{"formula": "HfSi2Ge3", "sg": "I-4m2", "xc": "GGA-PBEsol", "min. optical phonon freq. at Γ (imag. as negative) [cm^-1]": -31.98}
{"formula": "Cd2Zn3Se2Te3", "sg": "Cm", "xc": "SevenNet-l3i5 (machine-learned potential)", "average volume per atom [Å³ per atom]": 30}
{"formula": "CdGa2SnO6", "sg": "P-3m1", "case": "-1% biaxial strain in the (0001) plane", "xc": "PBE+D3(BJ)", "average volume per atom [Å³ per atom]": 12}
{"formula": "SrCdOTe", "sg": "Cmcm", "xc": "revPBE+D3(BJ)", "hole effective mass mh* harmonically averaged over directions [m_e]": 0.189}